Simulation summary

1. FeNiGdBaO5 (space group P4mm): r²SCAN+U magnetic moment 0.00 Bohr magnetons per atom
2. PaLa2Na2Se6 (space group C2/m): r²SCAN+rVV10 magnetic moment 0.09 Bohr magnetons per atom
3. Ag3SeF8 (space group C222): r²SCAN magnetic moment 0.00 Bohr magnetons per atom
4. Ag6PtF12 (space group R-3): r²SCAN magnetic moment 0.11 Bohr magnetons per atom
5. Rh3Ni3Sc2 (space group Pmmm): r²SCAN magnetic moment 0.31 Bohr magnetons per atom
6. LiRuTeO6 (space group P42nm): r²SCAN magnetic moment 0.00 Bohr magnetons per atom
7. MnLa2N3 (space group P1): r²SCAN magnetic moment 0.25 Bohr magnetons per atom
8. FeSc2GeSi (space group C2/m): r²SCAN magnetic moment 0.00 Bohr magnetons per atom
9. V2CaAs2 (space group I4/mmm): r²SCAN magnetic moment 0.00 Bohr magnetons per atom
10. MgCuRb2F6 (space group Pmmm): r²SCAN+U magnetic moment 0.00 Bohr magnetons per atom
11. C12H36Cl2MoP4 (space group I-42m): r²SCAN+rVV10 magnetic moment 0.04 Bohr magnetons per atom
12. C16H28CuN4O14 (space group P-1): r²SCAN+rVV10 magnetic moment 0.02 Bohr magnetons per atom
13. Pd3CuNa4O8 (space group C2/m): r²SCAN+U magnetic moment 0.00 Bohr magnetons per atom
14. Mn6Li5O12 (space group P1): r²SCAN+U magnetic moment 0.00 Bohr magnetons per atom
15. GaMnMoC (space group P6_3mc): r²SCAN magnetic moment 0.52 Bohr magnetons per atom
16. FeVSi (space group Pnma): r²SCAN magnetic moment 0.00 Bohr magnetons per atom